Calculated properties

Ca2Nb2O7 (C2/m) by DFT (r2SCAN) → lattice parameter a 6.799 angstrom, b lattice parameter 9.666 angstrom, unit cell dimension c 5.479 angstrom, crystal density 3.552 g/cc, mean NN distance 1.938 angstrom, cell angle beta (conventional cell) 101.0 degrees [experiment: Ca2Nb2O7 (phase not stated): density = 4.496 g/cm³ (from XRD lattice parameters)]
SnSi3O6 (R-3) by rev-vdW-DF2 → hole conductivity effective mass (directional harmonic mean) 0.509 mₑ, E − E(R3 order, 46% unlike pairs) 20.76 meV/atom
Fe6IrAl (R-3m) by DFT-PBEsol → Debye temperature from elastic constants 426.8 K
SbSe (Imm2) by HSE06+D3(BJ) → computed energy gap 0.00 eV
Mo$_{2}$ZrC$_{2}$ (Immm) by DFT (r2SCAN) → V/N 13.4 Å3/atom
RhIrCaO$_{6}$ (P$\bar{3}$1m) by SOGGA → V/N 12.5 Å3/atom
SrIrNiBiSb (P4/nmm) by PET-OMat-S (machine-learned potential) → shear modulus (VRH average) 30.03 GPa, E$_{VRH}$ 80.04 GPa, elastic stiffness coefficient c$_{11}$ 117.9 GPa, elastic stiffness coefficient c$_{12}$ 50.67 GPa, elastic stiffness coefficient c$_{13}$ 64.42 GPa, elastic stiffness coefficient c$_{33}$ 125.8 GPa
HfBa$_{2}$S$_{4}$ (Pbam) by DFT (LDA) → computed energy gap 1.26 eV
FeCoPt (P63/mmc), at 4.5 GPa by DFT-PBEsol → DOS within ~0.2 eV of E$_{F}$ 0.528 states/eV per atom, spin polarization ratio near the Fermi energy -48.86 %, largest atomic spin magnetic moment 2.753 μB, atomic orbital magnetic moment (most magnetic element) 0.056 μB
FeCo$_{2}$Si (P4$_{2}$/mmc) by optB88-vdW (remark: doubtful: it includes the strain energy of another functional's geometry) → E − E(Fm$\bar{3}$m ordering) 57.03 meV/atom
Cu$_{3}$NbTi$_{3}$ (R3m) by SevenNet-0 (machine-learned potential) → incompressibility 117 GPa
B2 iron monoaluminide, -2% uniaxial strain along [110] by r2SCAN+SOC → net magnetic moment μ 0.40 μB per atom
SbGa$_{3}$N$_{4}$ (Cm) by PET-OMat-S (machine-learned potential) → V/N 16.0 Å3/atom
Co$_{3}$Mn$_{2}$Ge (P$\bar{3}$m1), at 6 GPa by MS-PBEl → net magnetic moment μ 1.50 μB per atom
Ag$_{2}$Nb (Immm), on the lattice of NbPt2 by WC → DOS within ~0.2 eV of E$_{F}$ 0.683 states/eV per atom, average electron speed at the Fermi level 3.806 10⁵ m/s
Sn$_{4}$CuAgNi$_{2}$ (P$\bar{3}$m1) by DFT (r2SCAN) → elastic stiffness coefficient c$_{33}$ 154.6 GPa, elastic stiffness coefficient c$_{44}$ 58.05 GPa, isotropic Poisson ratio (VRH) 0.324, polycrystalline P-wave velocity 4.221 km s⁻¹, aggregate shear-wave velocity V$_{S}$ 2.153 km s⁻¹, Debye temperature from elastic constants 270.5 K
Ga$_{4}$Cd$_{3}$NiCa$_{2}$ (P$\bar{4}$m2), on the lattice of Ca2NiAu3Ga4 by DFT (r2SCAN) → mean NN distance 2.671 angstrom, average first-shell bond length around the Cd site 2.578 angstrom
Nb3TaRu4 (P4/mmm) by DFT-PBEsol → E$_{f}$ -0.22 eV atom⁻¹
Ni$_{4}$La$_{2}$P$_{3}$ (I$\bar{4}$m2) by MACE-MPA-0 (machine-learned potential) → lowest zone-center optical phonon frequency (negative if imaginary) 71.67 cm⁻¹
Ga$_{2}$ZnS$_{2}$TeSe (P1) by DFT-PBEsol → V/N 23.7 Å3/atom
PbFeCaSrO$_{6}$ (F$\bar{4}$3m) by BEEF-vdW → DOS within ~0.2 eV of E$_{F}$ 0.215 states/eV per atom, spin polarization ratio near the Fermi energy -45.50 %, largest atomic spin magnetic moment 2.901 μB
MgFeC2O6 (R-3) by hybrid DFT (HSE06) → computed energy gap 3.86 eV
W$_{4}$VGe$_{3}$ (I4/mcm), +0.75% biaxial strain in the (001) plane by SevenNet-0 (machine-learned potential) → V/N 15.1 Å3/atom
In$_{2}$CuAgSe$_{2}$Te$_{2}$ (C2) by DFT-PBEsol → E$_{f}$ -0.28 eV atom⁻¹